DFT results

According to DFT-r2SCAN, lead at the lithium position in triclinic LiHFeAsO5 [P-1, #2] (1 of 4 replaced) (remark: not the ground state) has a mean distance from the doped site to its 6 nearest neighbours of 2.549 Å and a change in volume per atom of 6.603 %.

According to DFT-r2SCAN, gold at the bismuth position in alpha-BiFeO3 (1 of 8 replaced) (remark: doubtful: the result may have an error that comes from the set-up or the analysis) has a mean distance from the doped site to its 6 nearest neighbours of 2.301 Å.

According to DFT-r2SCAN, tantalum at the barium position in trigonal BaSi2 (11.1% Ta doping) has a mean distance from the doped site to its 6 nearest neighbours of 2.756 Å and a change in volume per atom of -3.356 %.

According to DFT-PBEsol, Ta substituting for Np (next to 4 O and 2 S) in Np4SO3 [Pm-3m] (12.5% Ta) has a mean distance from the doped site to its 6 nearest neighbours of 2.517 Å and a change in volume per atom of 0.185 %.